Compound, Symmetry, System, Theory, Result
Nb2AlC MAX phase, "P63/mmc, #194", "(0001) slab, Al-terminated, with Nb beneath and, on the other side, Nb-terminated, with C beneath", r2SCAN meta-GGA, "mean surface excess energy per unit area 2.47 J m⁻²; average of the principal surface stresses (mean of both faces, tension positive) 1.3 N/m"
Ag2InBS4, "I-4, #82", "(102) slab, S-terminated, with Ag2InBS2 beneath", r2SCAN meta-GGA, "mean surface excess energy per unit area 0.40 J m⁻²; occupied surface-state energy relative to the VBM 0.30 eV; average of the principal surface stresses (mean of both faces, tension positive) 0.1 N/m"
ordered Ba2Ge0.5Si0.5S4, "Pmc21, #26", "(100) slab, S-terminated, with Ba2GeS2 beneath and, on the other side, S-terminated, with Ba2SiS2 beneath", r2SCAN+rVV10, "mean surface excess energy per unit area 0.51 J m⁻²; occupied surface-state energy relative to the VBM 0.25 eV; average of the principal surface stresses (mean of both faces, tension positive) 0.0 N/m"
Y3CuAl3, C2/m, "(001) surface, ending in Y over Cu and, on the other side, ending in Al over Y", r2SCAN meta-GGA, "mean surface excess energy per unit area 1.21 J m⁻²; average of the principal surface stresses (mean of both faces, tension positive) 0.9 N/m"
BaMg2Sn2, "P4/nmm, #129", "(001) slab, Ba-terminated, with Sn, 2 Mg, Sn and Ba beneath and, on the other side, Mg-terminated, with 2 Sn beneath", r2SCAN meta-GGA, "mean surface excess energy per unit area 0.77 J m⁻²; average of the principal surface stresses (mean of both faces, tension positive) 0.3 N/m"
TmMn12, I-4m2, "(101) surface, ending in Mn over 2 Mn and, on the other side, ending in Mn over TmMn2", r2SCAN meta-GGA, "mean surface excess energy per unit area 1.79 J m⁻²; average of the principal surface stresses (mean of both faces, tension positive) 0.5 N/m"
Heusler Co2MnGa, Fm-3m, "(111) surface, ending in Mn over Co and, on the other side, ending in Co over Ga", r2SCAN meta-GGA, "mean surface excess energy per unit area 2.30 J m⁻²; average of the principal surface stresses (mean of both faces, tension positive) -0.5 N/m"
ScNi2Al, Fm-3m, "(111) surface, ending in Sc over Ni and, on the other side, ending in Ni over Al", r2SCAN meta-GGA, "mean surface excess energy per unit area 1.86 J m⁻²; average of the principal surface stresses (mean of both faces, tension positive) 3.2 N/m"
Ba3NiIr2O9, P63/mmc, "(10-11) surface, ending in Ba2O6 over Ir and, on the other side, ending in BaO over Ni", r2SCAN meta-GGA, "mean surface excess energy per unit area 0.86 J m⁻²; average of the principal surface stresses (mean of both faces, tension positive) 0.6 N/m"
Mg2MnTi3S8, "R-3m, #166", "(01-12) slab, Ti2S4-terminated, with Mg beneath and, on the other side, Mg-terminated, with 2 S beneath", r2SCAN meta-GGA, "mean surface excess energy per unit area 0.54 J m⁻²; average of the principal surface stresses (mean of both faces, tension positive) 1.4 N/m"
Sr8Fe3N8, "C2/m, #12", "(001) slab, N-terminated, with Sr beneath", r2SCAN meta-GGA, "mean surface excess energy per unit area 1.03 J m⁻²; average of the principal surface stresses (mean of both faces, tension positive) 0.4 N/m"
Ca9Sn3N2, "P-3m1, #164", "(10-11) slab, Ca6N2-terminated, with Ca beneath and, on the other side, Ca-terminated, with CaSn3 beneath", r2SCAN meta-GGA, "mean surface excess energy per unit area 0.83 J m⁻²; average of the principal surface stresses (mean of both faces, tension positive) 0.0 N/m"